We ran HSEsol on AlBSb₂ (I4̄2d) (remark: doubtful: it includes the strain energy of another functional's geometry) and found that its energy of mixing ΔE_mix (reference states: AlSb and BSb, both in space group P42/mnm) is 198.2 meV/atom.